Calculated properties

formula & space group & system & theory & result & experiment \\
\hline
SrBa$_3$O$_4$ & Pm-3m & - & r²SCAN+SOC & volume 20.4 Å³/atom & - \\
AlAu & P6$_3$/mmc & - & vdW-DF2 & calculated band gap 0.00 eV & AlAu (phase not stated): band gap 0 eV (metallic, no gap) \\
MgCu4Sn & F-43m & +1% biaxial strain in the (001) plane & PBEsol & lowest optical phonon at the zone centre (negative if imaginary) 71.20 cm⁻¹ & - \\
MoWO$_6$ & R3m & at 2 gigapascals & AM05 & calculated smallest direct gap 2.174 eV & - \\
MnRh2Al3 & P4/mmm & +0.75% biaxial strain in the (001) plane & PBEsol+SOC & density of states within about 0.2 eV of the Fermi level 0.378 states/eV per atom; largest spin moment on one atom 2.241 μB; largest orbital moment on one atom, in size 0.038 μB & - \\
TiP2O6F2 & P-3m1 & +0.75% biaxial strain in the (0001) plane & HSE06+BSE & binding energy of the lowest direct exciton 1.393 eV; energy of the lowest bright exciton 3.220 eV; refractive index at 589 nm with excitons 1.857 & - \\
Al$_2$MgGeN$_4$ & I-42m & - & OFR2 & electron effective mass 0.29 m_e & - \\
rutile SnO$_2$ & - & biaxially strained by -1% in the (110) plane & PBEsol & calculated band gap 1.07 eV & SnO2 (P42/mnm): band gap 3.6 eV (n-type) \\